Calculated properties

HSE03 gives rhombohedral Mg₂HgZn₂Se₅ (R3m, No. 160) a calculated electronic band gap of 1.31 eV.